r2SCAN meta-GGA run on La4OS4Cl2 (Cmc2_1, #36) finished: cell volume per atom = 24.3 Å3/atom
r2SCAN meta-GGA run on La2PtCu3Ga4 (P-4m2, #115) finished: Bader partial charge averaged over La sites = 1.56 e, Bader partial charge averaged over Pt sites = -1.27 e, Bader partial charge averaged over Cu sites = -0.50 e, Bader partial charge averaged over Ga sites = -0.09 e
r2SCAN+rVV10 run on C10H13NO2S (P-1, #2) finished: average electron effective mass = 5.10 m_0
r2SCAN+rVV10 run on NiPt2Te6 (C2/m, #12) finished: 3d orbital population per Ni atom (occupied states) = 8.8, E_F-referenced center of mass of the occupied Ni 3d partial DOS = -2.69 eV, 5d orbital population per Pt atom (occupied states) = 8.8, E_F-referenced center of mass of the occupied Pt 5d partial DOS = -4.29 eV, 5s orbital population per Te atom (occupied states) = 1.9, E_F-referenced center of mass of the occupied Te 5s partial DOS = -11.78 eV